DFT results

r2SCAN meta-GGA run on LiCdScF₆ (P-31c) finished: shortest Li–F distance = 2.02 angstrom, shortest Sc–F distance = 2.02 angstrom, shortest Cd–F distance = 2.24 angstrom
r2SCAN meta-GGA run on NiRh2Pt (P4/mmm) finished: shortest Ni–Pt distance = 2.66 angstrom, smallest rhodium–rhodium separation d_min = 2.66 angstrom
r2SCAN meta-GGA run on CsMn(SCN)₃ (P2₁/c) finished: shortest C–N distance = 1.17 angstrom, shortest C–S distance = 1.62 angstrom, shortest Mn–N distance = 2.07 angstrom, shortest Cs–N distance = 3.21 angstrom
r2SCAN meta-GGA run on Mg₃Ni (P4₂/mnm) finished: smallest nickel–nickel separation d_min = 2.39 angstrom, shortest Mg–Ni distance = 2.62 angstrom
r2SCAN meta-GGA run on BaGaIrO₆ (P312) finished: shortest Ir–O distance = 1.90 angstrom, shortest Ga–O distance = 1.98 angstrom, shortest Ba–O distance = 2.69 angstrom
r2SCAN meta-GGA run on Y₂GeS₅ (P2₁/c) finished: shortest Ge–S distance = 2.19 angstrom, shortest Y–S distance = 2.71 angstrom
r²SCAN+U run on Na₂CuScF₇ (Pnma) finished: shortest Cu–F distance = 1.88 angstrom, shortest Sc–F distance = 2.00 angstrom, shortest Na–F distance = 2.26 angstrom
r²SCAN+rVV10 run on Rb₄HCl₃ (Cmmm) finished: shortest Rb–H distance = 3.13 angstrom, shortest Rb–Cl distance = 3.22 angstrom
r²SCAN+rVV10 run on CaZnAsI (R-3m) finished: shortest Zn–As distance = 2.54 angstrom, shortest Ca–As distance = 3.01 angstrom, shortest Ca–I distance = 3.08 angstrom
r²SCAN+rVV10 run on RbTl2Br3 (Immm) finished: shortest Tl–Br distance = 3.30 angstrom, shortest Rb–Br distance = 3.34 angstrom
r2SCAN meta-GGA run on Ca₅Pd₂Ag (I4/mcm) finished: smallest palladium–palladium separation d_min = 2.80 angstrom, shortest Ca–Pd distance = 3.01 angstrom, shortest Ca–Ag distance = 3.33 angstrom
r2SCAN meta-GGA run on ZrNiCuAl (P-3m1) finished: shortest Ni–Al distance = 2.48 angstrom, shortest Cu–Al distance = 2.49 angstrom, shortest Zr–Ni distance = 2.60 angstrom